Simulation summary

EAM (force field) run on monoclinic Au9 Ti1 (C2/m), (010) surface plane, 8.0 Å film finished: surface energy γ = 1.04 J m-2
r2SCAN+SOC run on tetragonal C1 N2 Nb1 Ti2 (I4mm), (110) surface plane, 8.6 Å film finished: surface energy γ = 1.56 J m-2
MACE-MPA-0 (machine-learned potential) run on orthorhombic As1 Fe1 O4 (Pmn21), (100) surface plane, 11.6 Å film (remark: not the ground state) finished: surface energy γ = 0.45 J m-2
r2SCAN+rVV10 run on Ta2Co (I4/mcm), (100) surface, 12.1 Å film finished: surface energy γ = 3.50 J m-2
GAM run on ScCuB (Cmcm), (100) surface, 6.8 Å film (remark: doubtful: it includes the strain energy of another functional's geometry) finished: surface energy γ = 2.22 J m-2
HSE run on tetragonal Ag5 Ti2 (I4/mmm), (110) surface plane, 10.2 Å film (remark: doubtful: it includes the strain energy of another functional's geometry) finished: surface energy γ = 1.39 J m-2
HISS run on trigonal Eu2 O2 S1 (P-3m1), (10-11) surface plane, 11.9 Å film (remark: doubtful: it includes the strain energy of another functional's geometry) finished: surface energy γ = 1.75 J m-2
HISS run on tetragonal Ag5 Zr3 (P4/mmm), (110) surface plane, 11.8 Å film (remark: doubtful: it includes the strain energy of another functional's geometry) finished: surface energy γ = 1.30 J m-2